First-principles data

bare TiN(100) against amorphous SiO₂ terminated by 4.1 OH per nm², initial uptake of tricarbonyl(trimethylenemethane)ruthenium after the inhibitor trimethoxy(propyl)silane (100 Pa; a layer with a one-molecule gap in each cell wherever it stays), p_precursor = 10 Pa | transition-state theory on rev-vdW-DF2//r²SCAN+rVV10 (no better than guessing on published processes) (remark: this method missed its lab check on sticking probabilities; first steps on ideal surfaces, not a film's selectivity; one patch of a glass that a learned potential made; the limits are for a further step that takes 1 s or no time; the reference surface relaxed to a lower form; the slab has a lower form; this approach missed its lab check on selectivity) | lower limit of log10(uptake rate on TiN(100) / uptake rate on SiO₂) at 150 °C 2.6 | lower limit of log10(uptake rate on TiN(100) / uptake rate on SiO₂) at 250 °C -0.4 | lower limit of log10(uptake rate on TiN(100) / uptake rate on SiO₂) at 350 °C -2.2 | upper limit of log10 of the uptake rate on TiN(100) over that on SiO₂ at 150 °C 7.3 | upper limit of log10 of the uptake rate on TiN(100) over that on SiO₂ at 250 °C 7.9 | upper limit of log10 of the uptake rate on TiN(100) over that on SiO₂ at 350 °C 8.5